## Rb2PtH6 in Fm-3m, no. 225
r²SCAN results
mean phonon frequency (Rb): 73 cm-1
mean phonon frequency (Pt): 92 cm-1
mean phonon frequency (H): 1124 cm-1

## BaZnSi in P6_3/mmc, no. 194
r²SCAN results
mean phonon frequency (Ba): 79 cm-1
mean phonon frequency (Zn): 132 cm-1
mean phonon frequency (Si): 222 cm-1

## Ba2AlNbO6 in Fm-3m, no. 225
r²SCAN results
mean phonon frequency (Ba): 128 cm-1
mean phonon frequency (Al): 341 cm-1
mean phonon frequency (Nb): 259 cm-1
mean phonon frequency (O): 415 cm-1

## Sr3ZnPtO6 in R-3c
r²SCAN results
mean phonon frequency (Sr): 147 cm-1
mean phonon frequency (Zn): 154 cm-1
mean phonon frequency (Pt): 201 cm-1
mean phonon frequency (O): 390 cm-1

## CsCoF3 in C2/m, no. 12
r²SCAN+U results
mean phonon frequency (Cs): 70 cm-1
mean phonon frequency (Co): 214 cm-1
mean phonon frequency (F): 251 cm-1

## Sr5Cu2O8 in I4/mmm, no. 139
r²SCAN results
mean phonon frequency (Sr): 142 cm-1
mean phonon frequency (Cu): 269 cm-1
mean phonon frequency (O): 380 cm-1

## TlInS2-III
r²SCAN results
mean phonon frequency (Tl): 42 cm-1
mean phonon frequency (In): 114 cm-1
mean phonon frequency (S): 205 cm-1

## Zr3O3N2 in Cmc2_1, no. 36
r²SCAN results
mean phonon frequency (Zr): 224 cm-1
mean phonon frequency (O): 422 cm-1
mean phonon frequency (N): 512 cm-1

## chalcopyrite TlCuS2
r²SCAN results
mean phonon frequency: 168 cm-1
Debye temperature of the mean phonon frequency: 323 K
widest phonon gap: 63 cm-1
zero point energy: 31.3 meV/atom
isochoric specific heat at 298 K: 0.280 J/(g K)

## Mn2SiO4 olivine
r²SCAN+U results
mean phonon frequency (Mn): 187 cm-1
mean phonon frequency (Si): 576 cm-1
mean phonon frequency (O): 466 cm-1

## Mg3Ta2Al18 in Fd-3m, no. 227
r²SCAN results
mean phonon frequency (Mg): 169 cm-1
mean phonon frequency (Ta): 161 cm-1
mean phonon frequency (Al): 239 cm-1

## Fe2MoO4 in C2/m, no. 12
r²SCAN+U results
mean phonon frequency (Fe): 237 cm-1
mean phonon frequency (Mo): 218 cm-1
mean phonon frequency (O): 434 cm-1